Computed values

Formula  Space group  Case  Method  Remark  Result
one Hf atom on suspended single-layer 1H-MoTe2 with two vertically aligned Te vacancies, one per face  -  -  rev-vdW-DF2 on r²SCAN+rVV10 geometries  not checked against measurements; the saddle is unconfirmed; a trap on the path costs more to leave; leaving the opening costs more  barrier to pass through the sheet from where it lands 0.86 eV
the first transition state in the aqueous cleavage of the Si-O bond of Si(OSiH3)3-OSiH3 (a cluster model of SiO2) by HO2⁻ (keeping its O-O bond)  -  3 further explicit waters, etchant at 1 mol/L, associative path; at this point: Si-O forms  B3LYP-D4/C-PCM  -  Si-O distance (bond to the leaving group) 1.629 Å; magnitude of the imaginary frequency 101 cm-1; Si-O distance (forming bond) 2.426 Å; angle between the forming bond and the bond to the leaving group 75 degrees
gaseous HfC20H40O5, the monomer of Hf2(thd)2(OiPr)6  -  from the crystal with space group P-1, 1 formula unit per primitive cell, an ordered model of a disordered crystal  rev-vdW-DF2  -  dipole moment 3.02 D; lowest harmonic wavenumber 8 cm-1
V_N–2H complex near the interface of Si3N4 on the polar GaN faces  -  a-Si3N4/GaN(0001) Ga-face, interface 1, 5.1 Å into the a-Si3N4  HISS  one site in one model; shallow levels aren't counted; the passivant doesn't stay bonded at the defect; includes a wider rearrangement of the stack  stable charge with the Fermi level at the VBM of GaN 3 e; stable charge with the Fermi level at the CBM of GaN 1 e
BN  #216  interstitial Mg at the perfect screw dislocation, b = 1/2⟨110⟩, ξ ∥ ⟨110⟩, lowest-energy core among those found, 10.2 Å of line per defect  HSE06 on r²SCAN geometries  the same calculation in r2SCAN missed its lab check in Si  binding energy to the dislocation (positive if they attract, Fermi level at mid-gap, charge 0 at the core and +2 in the bulk) 7.60 eV; binding energy to the dislocation (positive if they attract, charge +2) 5.78 eV; binding energy to the dislocation (positive if they attract, charge 0) 7.61 eV; binding energy to the dislocation (positive if they attract, charge -2) 9.75 eV
bare Ag(111)  -  ordered monolayer of the phosphonic acid C8H19O3P (R-PO(OH)2 → RPO3* + H2, R = octyl), 3.47 molecules per nm², 1 per cell  optB88-vdW on rev-vdW-DF2 geometries  not checked against measurements  reaction energy per molecule (from the uncoated surface and the gas, negative if favourable) -0.92 eV
O dangling bond (backed by one Ge) with added H near the interface of GeO2 on Ge(001) (model 2)  -  a-GeO2 side of interface 2, d = 4.3 Å  r2SCAN  one site in one model; a lower structure may be missing; not checked against measurements  binding energy (positive if bound) relative to interstitial H 4.1 Å into the amorphous GeO2 (Fermi level at the VBM of Ge) 1.78 eV; binding energy (positive if bound) relative to interstitial H 4.1 Å into the amorphous GeO2 (Fermi level at mid-gap of Ge) 1.64 eV
bare (111)-oriented Rh  -  band of the bend of CH bonded to two C and Rh (the 2nd highest in wavenumber of 6 such; one mode per cell) at the reacting site after the step RuCp2 → Ru(C5H5)* + C5H5*, cell area 1.0 nm²  PBEsol  not checked against measurements; the product may have lower forms  infrared intensity (per cell, field normal to the surface) 0.0 km/mol
Al(111) (clean surface)  -  ordered monolayer of the phosphonic acid C7H9O3P (R-PO(OH)2 → RPO3H* + ½ H2, R = benzyl), 3.63 molecules per square nanometre, with 1 in the computational cell  rev-vdW-DF2  this kind of calculation missed its lab check; such tilts were far too large  tilt of the tails from the surface normal 47 degrees
a-TiO2  -  reaction Ti-O + H2S → Ti-SH + H-O of one molecule with one Ti-O bond, average of 2 typical bonds  r²SCAN+rVV10  barely checked against measurements; a learned potential made the glass; probably about 0.2 eV too low, to judge by coupled cluster on molecules; the search is unsure in glasses with a metal; many such bonds gave no path; the molecule may have easier ways to react; at some sites the attacked bond doesn't fully break; at some sites it includes a lasting rearrangement of the glass  transition-state energy (relative to the free gas and the empty glass) 3.49 eV
CH4 adsorbed on Al/Cu-terminated η2-CuAl(001) (axes b < c < a)  -  -  optB88-vdW//rev-vdW-DF2  the same calculation in rev-vdW-DF2 missed its lab check on binding energies  harmonic free energy of adsorption at 10 Pa (200 °C) 0.61 eV; harmonic free energy of adsorption at 10 Pa (300 °C) 0.75 eV; harmonic free energy of adsorption at 10 Pa (400 °C) 0.89 eV
Si(100)-(2×1):F with one F on each dimer atom  -  etch step (*Si)2(*SiF)GeF + HF(g) → (*Si)2GeF2 + *SiHF (HF breaking the Ge-Si dimer bond; Ge in place of the reacting Si atom), 1.18 nm² surface cell  ωB97M-V//r²SCAN+rVV10  r2SCAN+rVV10 missed its lab check on barriers  activation barrier (from the adsorbed state) 1.90 eV
near-interface oxygen interstitial in SiO2/4H-SiC(1-100)  -  interface 2, site 0.0 Å inside 4H-SiC, bonding (1C, 1Si) at +1 and 2Si at -2  HSE06  one site in one model; a metastable level; its rebonding leaves an atom further out short of a bond; its depth differs with its charge; this method missed its lab check; includes rebonding  vertical level above valence band of 4H-SiC (charge -1 to 0) 0.41 eV; relaxation energy after the vertical transition (charge -1 to 0) 2.70 eV; mass-weighted displacement ΔQ between the charge states (0/-1) 19.5 amu^½ Å
bare a-Al2O3  -  surface O atom (bonded to 2 Al; 2.8 Å below the adsorbate-free surface's top heavy atom) beside reacted acetylacetone (enol) (split into C5H7O2 (on Al) and H (on O)), adsorption density 0.90 nm⁻²  r²SCAN+rVV10  one small patch, and a learned potential made the glass; other products may be lower  shortest bond length O-Al 1.72 Å; longest bond length O-Al 1.73 Å
Al(C2H5)Cl2(a) → AlCl2(a) + C2H5(a) at the Al-terminated NiAl(100) surface  -  -  optB88-vdW//rev-vdW-DF2  this method puts whole depositions too far uphill  reaction energy (each species adsorbed separately) 0.09 eV
amorphous In-Zn oxide (In:Zn = 1:1)  -  In atom (bonded to 5 O; 3.42 Å from the defect) at interstitial H (charge -1; as a hydroxyl; nearest metals Zn at 2.3 Å, Zn at 2.5 Å, In at 2.8 Å, Zn at 3.3 Å and In at 3.3 Å)  HSE06 on r²SCAN geometries  such values missed their lab check, which had only other elements; a learned potential made the glass; it may ionize in a larger cell; metals trap two of the electrons, and in HSE06 such forms are almost never as stable as charge +1  quadrupole coupling C_Q of ¹¹⁵In 294 MHz